1. S<sub>2</sub>Sc<sub>2</sub>Te(011) slab (space group Immm): r²SCAN+rVV10 surface energy 0.5 J/m²
2. Si<sub>3</sub>Ti<sub>2</sub>(111) slab (space group Pmmn): r²SCAN surface energy 1.7 J/m²
3. Mo<sub>7</sub>SnW<sub>24</sub>(111) slab (space group Fm-3m): r²SCAN surface energy 3.2 J/m²
4. MnSn<sub>15</sub>Te<sub>16</sub>(310) slab (space group Im-3m): r²SCAN+rVV10 surface energy 0.4 J/m²
5. β-AsLi<sub>3</sub>O<sub>4</sub>(230) slab: r²SCAN surface energy 0.6 J/m²
6. Hf<sub>2</sub>MoO<sub>6</sub>(001) slab (space group P2<sub>1</sub>/c): r²SCAN+rVV10 surface energy 1.7 J/m²
7. CsSe<sub>2</sub>Y(10-11) slab (space group R-3m): r²SCAN surface energy 0.4 J/m²
8. Mg<sub>2</sub>P<sub>2</sub>Se<sub>6</sub>(0001) slab (space group R-3): r²SCAN+rVV10 surface energy 0.1 J/m²